First-principles data

[WC] Ti3Co2Au3 in P-62m: average DOS within approximately ±0.2 eV of the Fermi level = 0.757 states/eV per atom
[optB86b-vdW] Zn2Al3 in P-3m1, on the lattice of Au2Al3 (remark: doubtful): average DOS within approximately ±0.2 eV of the Fermi level = 0.443 states/eV per atom
[r²SCAN+rVV10] FeNb2Se6 in C2/m: average DOS within approximately ±0.2 eV of the Fermi level = 0.206 states/eV per atom, near-E_F spin polarization = -7.68 %, largest atomic spin magnetic moment = 2.644 μB
[DFT-PBEsol] NbAu2 in P6/mmm, hexagonal, +3% biaxial strain in the (0001) plane (remark: doubtful): average DOS within approximately ±0.2 eV of the Fermi level = 0.324 states/eV per atom, mean magnitude of the group velocity on the Fermi surface = 5.312 10⁵ m/s
[BEEF-vdW] Mg7Zn in P-6m2, hexagonal, +0.5% uniaxial strain along [1-100] (remark: doubtful): average DOS within approximately ±0.2 eV of the Fermi level = 0.340 states/eV per atom
[PBEsol+SOC] Mg3ScTe4 in Cmmm, orthorhombic: average DOS within approximately ±0.2 eV of the Fermi level = 0.524 states/eV per atom
[DFT (LDA)] dipotassium disulfide in P63/mmc, hexagonal, started as NiAs type: average DOS within approximately ±0.2 eV of the Fermi level = 1.167 states/eV per atom, mean magnitude of the group velocity on the Fermi surface = 2.716 10⁵ m/s
[HSE06+D3(BJ)] 1T-tantalum(IV) sulfide in P-3m1, trigonal: average DOS within approximately ±0.2 eV of the Fermi level = 0.389 states/eV per atom, mean magnitude of the group velocity on the Fermi surface = 6.737 10⁵ m/s
[DFT-r2SCAN] Na2HgF6 in Fm-3m, cubic: average DOS within approximately ±0.2 eV of the Fermi level = 0.736 states/eV per atom
[MS-B86bl] Cs2WI6 in Fm-3m, cubic: average DOS within approximately ±0.2 eV of the Fermi level = 1.566 states/eV per atom
[r²SCAN+rVV10] Ag2SnSbTe4 in P2/m, monoclinic: average DOS within approximately ±0.2 eV of the Fermi level = 0.239 states/eV per atom
[MS-B86bl] BaCu2P2 in P4/nmm, tetragonal, +1.5% biaxial strain in the (001) plane: average DOS within approximately ±0.2 eV of the Fermi level = 0.396 states/eV per atom
[DFT-PBEsol] Sr2Cu3O5 in Cmmm, orthorhombic, +1% biaxial strain in the (010) plane: average DOS within approximately ±0.2 eV of the Fermi level = 0.319 states/eV per atom, ΔE vs. the undeformed cell = 1.277 meV atom⁻¹, average in-plane normal stress (+ tensile, − compressive) = 1.607 GPa
[DFT (LDA)] VReFe4 in F-43m, cubic, +1% biaxial strain in the (001) plane: average DOS within approximately ±0.2 eV of the Fermi level = 1.314 states/eV per atom, near-E_F spin polarization = 27.53 %, largest atomic spin magnetic moment = 0.849 μB, magnetocrystalline anisotropy K per atom (K > 0 for an easy axis) = 0.004 meV atom⁻¹, K_u = 0.051 MJ/m³, orbital magnetic moment μ_L of the most magnetic species = 0.023 μB
[PBEsol+SOC] Ce2Rh3Al in R-3m, rhombohedral, on the lattice of La2Rh3Al: average DOS within approximately ±0.2 eV of the Fermi level = 1.791 states/eV per atom, largest atomic spin magnetic moment = 0.318 μB, maximum on-site orbital magnetic moment (absolute value) = 0.134 μB
[optB88-vdW] Mg4Sn3 in Immm, orthorhombic: average DOS within approximately ±0.2 eV of the Fermi level = 0.399 states/eV per atom
[DFT-r2SCAN] Cs2NbI6 in Fm-3m, cubic, -1.2% biaxial strain in the (110) plane (remark: doubtful: a missing or small moment may come from starting with too little spin, or none): average DOS within approximately ±0.2 eV of the Fermi level = 1.130 states/eV per atom
[DFT (LDA)] Y3RhZn2 in P4/mmm, tetragonal (remark: doubtful): average DOS within approximately ±0.2 eV of the Fermi level = 0.796 states/eV per atom
[DFT-PBEsol] TaRu in P4/mmm, tetragonal, +0.75% uniaxial strain along [001]: average DOS within approximately ±0.2 eV of the Fermi level = 0.996 states/eV per atom, mean magnitude of the group velocity on the Fermi surface = 4.989 10⁵ m/s, ΔE vs. the undeformed cell = 0.393 meV atom⁻¹, tension-positive uniaxial stress = 1.676 GPa
[DFT-r2SCAN] NiAs-type scandium monotelluride, +2.25% shear strain between [1-100] and [11-20]: average DOS within approximately ±0.2 eV of the Fermi level = 0.779 states/eV per atom, ΔE vs. the undeformed cell = 1.299 meV atom⁻¹, τ = 0.699 GPa
[DFT-PBEsol] Y4CoTe3 in Cmmm: average DOS within approximately ±0.2 eV of the Fermi level = 0.726 states/eV per atom
[DFT-PBEsol] Fe3Co3Pt2 in Pmm2, orthorhombic: average DOS within approximately ±0.2 eV of the Fermi level = 0.973 states/eV per atom, near-E_F spin polarization = -59.23 %, largest atomic spin magnetic moment = 2.804 μB
[rev-vdW-DF2] TiCr5Al2 in P-4m2, tetragonal, on the lattice of TiCr5Ga2: average DOS within approximately ±0.2 eV of the Fermi level = 0.782 states/eV per atom
[DFT-PBEsol] Zr3MoC4 in I4/mmm: average DOS within approximately ±0.2 eV of the Fermi level = 0.357 states/eV per atom, G_H = 185.7 GPa, Hill-averaged Young's modulus = 450.9 GPa, single-crystal elastic constant C11 = 566.8 GPa, single-crystal elastic constant C12 = 114.0 GPa, single-crystal elastic constant C13 = 110.1 GPa